{"formula": "ZnO", "sg": "F-43m", "xc": "PBE", "Poisson's ratio (Hill)": 0.359, "longitudinal sound velocity vl (polycrystalline) [km/s]": 5.771, "aggregate shear-wave velocity VS [km/s]": 2.709, "Debye temperature from elastic wave velocities [K]": 392.3, "measured": "ZnO (P63mc): Poisson's ratio = 0.34, longitudinal speed of sound = 6.4 km/s (300 K), transverse speed of sound = 2945 m/s, or 2.945 km/s (single crystal, thickness shear mode); ZnO (zincite, P63mc): Debye temperature = 410 K (from elastic constants)"}
{"formula": "As2Sr2CaCu2O8", "sg": "I4/mmm", "xc": "r2SCAN", "remark": "doubtful: it includes the strain energy of another functional's geometry", "E_form [eV per atom]": -1.66}